tetragonal Cs2MnICl6 in No. 139 by r2SCAN+U+rVV10 => cell volume per atom 33 Å³ per atom
Zn2BeCl6 in C2/c by r2SCAN+rVV10 => average volume of zinc atoms by Bader partitioning 12.2 Å^3, average volume of beryllium atoms by Bader partitioning 1.8 Å^3, average volume of chlorine atoms by Bader partitioning 31.3 Å^3
tetragonal Cs2CdCl2F2 in No. 139 by r2SCAN+rVV10 => cell volume per atom 26 Å³ per atom
orthorhombic LiCuP3O9 in No. 19 by r²SCAN => net spin moment 0.0 μB/atom
rhombohedral Cs4HgSb2 in No. 166 by r2SCAN+rVV10 => ΔEf -0.6 eV atom⁻¹
tetragonal YSc2Ga9 in No. 123 by r²SCAN => NN Ga–Ga separation 2.87 Å, dNN(Sc–Ga) 2.88 Å, dNN(Y–Ga) 2.92 Å
orthorhombic IrAl2 in No. 62 by r²SCAN => R at λ = 450 nm 39 %, R at λ = 550 nm 43 %, R at λ = 633 nm 44 %, R at λ = 650 nm 43 %
TbPt2Si2 in I4/mmm by r²SCAN => R at λ = 450 nm 42 %, R at λ = 550 nm 50 %, R at λ = 633 nm 52 %, R at λ = 650 nm 54 %